Computed values

Calculations on Mg6Pd2Al (P-3m1) with DFT-PBEsol yield a ΔE_f of -0.29 eV per atom.
Calculations on YSbO2S (P3m1) with MACE-MPA-0+D3(BJ) (machine-learned potential) yield a ΔE_f of -2.21 eV per atom.
With DFT (LDA), we obtain for orthorhombic Ga₄PNSb₂ (Amm2) a ΔE_f of -0.06 eV per atom.
Calculations on tetragonal Cu₃PSe₄ (I-42m) with optPBE-vdW yield a ΔE_f of -0.14 eV per atom.
With DFT-r2SCAN, we obtain for rhombohedral TiTaMo₂O₆ (R3) a ΔE_f of -2.22 eV per atom.
Calculations on Sc2AgGa3 (P3m1) with r2SCAN+SOC yield a ΔE_f of -0.57 eV per atom.
With LAK, we obtain for Be2GePbP4 (I-4) (remark: doubtful: it includes the strain energy of another functional's geometry) a ΔE_f of -0.16 eV per atom.
Calculations on rhombohedral ordered Cd₀.₆Hg₀.₄S₀.₂Se₀.₈ (R3m) with r2SCAN+SOC yield a ΔE_f of -0.57 eV per atom.
With DFT-PBEsol, we obtain for orthorhombic ordered In₀.₅Ga₀.₅P₀.₅Sb₀.₅ (P222₁) a ΔE_f of -0.13 eV per atom.
With DFT-HSE06, we obtain for cubic ordered NaBr₀.₇₅I₀.₂₅ (Pm-3m) a ΔE_f of -1.66 eV per atom.
Calculations on cubic Hf₂RuAu (Fm-3m) with SevenNet-l3i5 (machine-learned potential) yield a ΔE_f of -0.51 eV per atom.
With DFT-PBEsol, we obtain for trigonal Sr₃SSe₂ (P-3m1) a ΔE_f of -2.11 eV per atom.